Simulation summary

formula	case	functional	remark	0 K dissociation energy [eV]
gas-phase dissociation iPrOH⁺ → OiPr⁺ (rearranged) + H	parent molecule: isopropanol	ωB97M-V//ωB97X-D3(BJ)	not checked against measurements	0.15
gas-phase dissociation Ta(NtBu)H⁺ → TaH + NtBu⁺ (rearranged)	-	ωB97M-V//ωB97X-D3(BJ)	not checked against measurements; unsure, as CCSD(T) disagrees; a ground state's spin is unsure	5.09
HfCl₂Br⁺ → HfCl₂⁺ + Br (gas phase)	-	ωB97M-V//ωB97X-D3(BJ)	not checked against measurements	4.22
MoBr₂(CO)₃ + CO⁺ product channel in the gas-phase dissociation of MoBr₂(CO)₄⁺	-	ωB97M-V//ωB97X-D3(BJ)	not checked against measurements; a ground state's spin is unsure	7.40